Calculated properties

When ZnIn2S4 [P-42m] is calculated with HLE17, the reciprocal of the direction-averaged inverse hole effective mass is 0.620 m0. We ran MVS on CdPb3SSeTe2 [Fmmm] and found that its reciprocal of the direction-averaged inverse hole effective mass is 0.126 m0. We ran r2SCAN+D3(BJ) on AuAsO4 [#15] (remark: doubtful) and found that its reciprocal of the direction-averaged inverse hole effective mass is 2.505 m0. When In4AsP3S8Se8 [C2] is calculated with DFT (PBEsol), the reciprocal of the direction-averaged inverse hole effective mass is 0.663 m0 and the mixing energy relative to InPS2Se2 and InAsS2Se2 in the C2 structure is 0.371 meV/atom. We ran r2SCAN meta-GGA on MgV2O5 [#63] (remark: doubtful) and found that its reciprocal of the direction-averaged inverse hole effective mass is 5.503 m0. When K4Li3AgSe4 [#121] is calculated with vdW-DF (remark: doubtful), the reciprocal of the direction-averaged inverse hole effective mass is 0.772 m0. When an atomically thin sheet of LiZnCl3 [#36] (N = 3 layers) is calculated with rVV10, the reciprocal of the direction-averaged inverse hole effective mass is 4.786 m0. We ran rVV10 on HfNAt [#59] and found that its reciprocal of the direction-averaged inverse hole effective mass is 0.264 m0, its Hill shear modulus is 28.18 GPa, its Hill Young's modulus EH is 70.11 GPa and its Poisson's ratio (Hill) is 0.244. When In3Ga5Al2P6As4 [#5] is calculated with SG4, the reciprocal of the direction-averaged inverse hole effective mass is 0.171 m0 and the mixing energy relative to In4AlP3As2 and Ga4AlP3As2 in the I-4m2 structure is 13.16 meV/atom. We ran r2SCAN+D3(BJ) on an atomically thin sheet of SiBiTe3 [#162] (N = 2 layers) and found that its reciprocal of the direction-averaged inverse hole effective mass is 0.664 m0. When InAlBP3 [#31] is calculated with DFT (PBEsol), the reciprocal of the direction-averaged inverse hole effective mass is 0.286 m0, the Hill shear modulus is 52.48 GPa, the Hill Young's modulus EH is 132.1 GPa, the Poisson's ratio (Hill) is 0.259 and the empirically predicted hardness HV is 7.924 GPa. We ran SCAN on Ca8Bi3AsO2 [#38] and found that its reciprocal of the direction-averaged inverse hole effective mass is 0.234 m0. When AgAu3Al4S2Te6 [#1] is calculated with HSE06 hybrid DFT, the reciprocal of the direction-averaged inverse hole effective mass is 0.373 m0. We ran HISS on cubic LaAlO3 and found that its reciprocal of the direction-averaged inverse hole effective mass is 0.832 m0. When a sheet of MnS2O6F2 [P-3] (3 layers) is calculated with r2SCAN+rVV10, the reciprocal of the direction-averaged inverse hole effective mass is 3.937 m0 and the largest atomic spin magnetic moment is 4.438 μ_B. We ran HSE06 hybrid DFT on Y4Cu4O4SeS3 [#107] and found that its reciprocal of the direction-averaged inverse hole effective mass is 0.711 m0 and its mixing energy relative to YCuOSe and YCuOS in the P4/nmm structure is 2.115 meV/atom. We ran r2SCAN+D3(BJ)-ATM on an atomically thin sheet of SnPt2O6 [#12] (1 ML) and found that its reciprocal of the direction-averaged inverse hole effective mass is 1.669 m0. We ran DFT (PBEsol) on Cs4Pb4I3Cl9 [#6] (remark: doubtful) and found that its reciprocal of the direction-averaged inverse hole effective mass is 1.664 m0. When B5P2AsSb2 [#1] is calculated with DFT (PBEsol), the reciprocal of the direction-averaged inverse hole effective mass is 0.332 m0, the Hill shear modulus is 120.0 GPa, the Hill Young's modulus EH is 277.8 GPa, the Poisson's ratio (Hill) is 0.157, the empirically predicted hardness HV is 18.12 GPa and the polycrystalline longitudinal sound velocity is 7.615 km/s. When KLi2Sb [Pmmn] is calculated with TASK, the reciprocal of the direction-averaged inverse hole effective mass is 0.487 m0. When BaAg2HfSe4 [#23] is calculated with DFT (PBEsol), the reciprocal of the direction-averaged inverse hole effective mass is 0.276 m0, the Hill shear modulus is 9.02 GPa, the Hill Young's modulus EH is 24.95 GPa, the Poisson's ratio (Hill) is 0.384 and the polycrystalline longitudinal sound velocity is 2.704 km/s. When HfCrRuAl [#216] is calculated with mBEEF, the reciprocal of the direction-averaged inverse hole effective mass is 0.189 m0 and the largest atomic spin magnetic moment is 3.186 μ_B. When KMgSbBr2Cl4 [C2] is calculated with OFR2, the reciprocal of the direction-averaged inverse hole effective mass is 2.445 m0 and the mixing energy relative to KMgSbCl6 and KMgSbBr6 in the P312 structure is -1.536 meV/atom. When Hf2SSe3 [#31] is calculated with r2SCAN+D3(BJ), the reciprocal of the direction-averaged inverse hole effective mass is 0.299 m0.